crystal & symmetry & system & method & remark & result \\
\hline
K$_3$RbSeTe$_4$ & R3m & - & MACE-MPA-0 (machine-learned potential) & - & average volume per atom 45.4 Å^3/atom \\
Ba$_2$ZnMoO$_6$ & Fm$\bar{3}$m & biaxially strained by -0.75% in the (001) plane & HSE06@PBE & - & calculated E$_g$ (direct) 4.209 eV \\
TiTaRuCu & F$\bar{4}$3m & P = 6 GPa & MACE-MPA-0 (machine-learned potential) & - & average volume per atom 14.7 Å^3/atom \\
ThCoGa$_4$ & Cmcm & uniaxial strain ε = -1.5% along [001] & r²SCAN+SOC & - & E$_{strain}$ 1.448 meV/atom; uniaxial normal stress (compression negative) -1.826 GPa \\
Li$_6$CdO$_4$ & P4$_2$/nmc & - & PBEsol+U & - & average volume per atom 10.0 Å^3/atom \\
BaSc2ZrO6 & P21/c & - & GGA-PBEsol & doubtful & hole eff. mass (directional harmonic avg.) 2.721 m₀ \\
ZrSi$_5$C$_6$ & P3m1 & - & PET-OMAD-S (machine-learned potential) & - & enthalpy of formation -0.13 eV atom⁻¹ \\
CrNbO4 & Cmmm & +0.75% uniaxial strain along [010] & MACE-MPA-0 (machine-learned potential) & - & average volume per atom 11.4 Å^3/atom \\